First-principles data

crystal, symmetry, system, observed, functional, remark, result
In3Ga3N3PAs2, P1, -, -, HSE06, doubtful: it includes the strain energy of another functional's geometry, formation energy from the elements 0.02 eV per atom
Tl₅BiSe₄, C2/m, "(010)-oriented surface, 4.3 Å thick film", -, HSE06, -, VBM depth below vacuum 4.57 eV
RbC, Pnma, "(010)-oriented surface, 11.7 Å thick film", -, AM05, -, VBM depth below vacuum 2.52 eV
BaSr2In3, -, "(101) film, about 8 Å thick ({310} on the underlying cubic axes), with Ga for the outermost In", -, PBEsol, -, work function Φ 2.94 eV
EuTa2O6, P4/mmm, "neutral Ta-on-Eu antisite, 36-atom cell, from the pure elements", -, HSE06, doubtful: it includes the strain energy of another functional's geometry, formation energy 7.15 eV
MnFe₂Co₂, P-1, -, -, MACE-MPA-0 (machine-learned potential), -, Θ_D (elastic) 429.7 K
PtS, P4₂/m, "nickel incorporated on the platinum sublattice (site 3 of 3), site fraction 1/16", "undoped PtS (tetragonal, B17, P42/mmc): optical gap 0.8 eV (polycrystal)", AK13, -, theoretical largest energy gap near the Fermi level 0.232 eV; theoretical E_gap (HOMO-LUMO) 0.232 eV
Fe3Ni, Immm, "(100) surface, 8.6 Å film", -, EAM (force field), -, surface energy γ 1.84 J m-2
RbMgIrCl₆, P312, "neutral magnesium interstitial, periodic cell with 27 atoms", -, B1WC, -, theoretical largest energy gap near the Fermi level 2.676 eV; theoretical E_gap (HOMO-LUMO) 2.676 eV
In4Ga3PAs6, P1, "neutral As-on-Ga antisite (site 2 of 3), 28-atom cell", -, r2SCAN, -, mean outward relaxation of the nearest neighbours around the defect 0.127 Å; largest host-atom relaxation distance 0.170 Å
Sc5Co4Cu, P4/mmm, "(110) surface, 4.3 Å film", -, optB88-vdW, -, electronic density of states near the Fermi level (within about 0.2 eV) 0.985 states/eV per atom
Mg2Zn5Hg3S6Se4, C2, -, -, PET-OMat-S (machine-learned potential), -, G_H 21.74 GPa; E_Hill 57.56 GPa; frequency of the highest optical mode at Γ in the computed cell 323.7 cm⁻¹; MgZn₄S₃Se₂–MgHg₄S₃Se₂ mixing energy (I-4m2 endmembers as reference) 2.635 meV/atom; Poisson's ratio (Voigt–Reuss–Hill average) 0.324; polycrystalline longitudinal sound velocity 4.028 km/s